First-principles data

At the rev-vdW-DF2 level, Mo(NH3)P(PF3) adsorbed on Mo/N-terminated β-Mo2N(001) (remark: some starts fell apart, so it may be short-lived) shows a net Bader charge of the adsorbate of -0.78 e, a ΔΦ_ads at an area of 1.08 nm² per adsorbate of -0.54 eV and a largest harmonic frequency of the adsorbed species of 3455 cm⁻¹. According to transition-state theory on r2SCAN+rVV10, the reaction NH2* + MeOH → OMe* + NH3 (surface group's replacement) on GaN(10-10) with every surface Ga capped by one NH2 and every surface N by one H (slab area 0.99 nm² per cell) (remark: not checked against measurements) has a base-10 logarithm of the forward reaction rate constant (s⁻¹) from the adsorbed complex at 300 °C of 2.8 and a base-10 logarithm of the forward reaction rate constant (s⁻¹) from the adsorbed complex at 400 °C of 4.1. According to DFT (r2SCAN), a defect pair of C replacing O and an O vacancy defect in α-quartz SiO2 in P3221 (net spin moment: 2 μB for charge 0, 1 μB for charge -1) (remark: the spin is unsure; a lower electronic state was found; such barriers missed their lab check, and real ones can be far lower) has an activation barrier for capture of an electron at charge 0, Marcus model of 0.80 eV and a hole capture barrier from Marcus theory (initial charge state -1) of 1.25 eV. According to rev-vdW-DF2//r2SCAN+rVV10, the ligand transfer F* + Al(CH3)3 → CH3* + AlF(CH3)2, which hands CH3 to a top Al atom (originally bonded to 2 O and 2 F; already with 1 CH3 in place of as many F) on fluorinated α-Al2O3(0001), with 10.2 F per nm² (1.37 nm² cell) (remark: not checked against measurements; the starting surface has a lower form) has an adsorption energy E_ads prior to reaction, with negative values for exothermic adsorption of -1.14 eV. According to transition-state theory on RPBE//r2SCAN+rVV10, the etch step (*N)SiF3 + HF(g) + H2O(g) → *NH + H2O(g) + SiF4(g) (HF breaking the last Si-N back bond, with H2O as the proton's relay; once the site has reacted with 2 HF; the site also has a dative bond) on β-Si3N4(0001) with 6.0 NH2 and 6.0 NH per nm² (1.50 nm² cell) (remark: r2SCAN+rVV10 missed its lab check on barriers; the reference surface relaxed to a lower form) has a log10 of the surface reaction rate constant in s⁻¹ at 25 °C, from the adsorbed state of -5.9, a log10 of the surface reaction rate constant in s⁻¹ at 250 °C, from the adsorbed state of 2.1 and a log10 of the surface reaction rate constant in s⁻¹ at 600 °C, from the adsorbed state of 6.4. At the DD-PBE0 on HSE06 geometries level, a defect pair of Ga replacing Si and Ti replacing Si in 4H-SiC in P63mc (4H polytype, charge 0, spin 1/2, on the hexagonal site of Si and the quasi-cubic site of Si, about Cs symmetry, nucleus: Si with 4 C at 1.88 to 1.90 Å, 1.88 Å from the atom with the most spin, mean of 2 alike) (remark: probably depends on the cell's size) shows a Voronoi spin population of the atom of 0.009 electrons. According to ωB97M-V/SMD//B3LYP-D4, the first intermediate in the aqueous cleavage of the Ge-N bond of GeF3-NHGe(OH)3 (a cluster model of the oxidised surface of a nitride of Ge) by HCl (3 further explicit waters, etchant at 1 mol/L, its parts already together, associative path; at this point: adduct) has a Wiberg bond order between the central Ge and the leaving N of 0.78, a q_IAO(central Ge) of 1.65 e, an IAO charge q(N) of the leaving atom of -1.07 e and a Ge-Cl WBO (newly formed bond) of 0.83. At the ωB97X-D3(BJ) level, the oxidative-addition channel of the gas-phase Rh(acac)(CO) + H2S reaction leading to RhH(acac)(SH)(CO) (acac: acetylacetonate) shows a S–H distance in the product (broken bond) of 2.73 Å, a MBO(S···H) for the cleaved bond in the product of 0.04, a length of the newly formed Rh–S bond in the product of 2.27 Å, a Mayer bond order of the new Rh-S bond in the product of 1.09, a length of the newly formed Rh–H bond in the product of 1.49 Å and a Mayer bond order of the new Rh-H bond in the product of 0.95.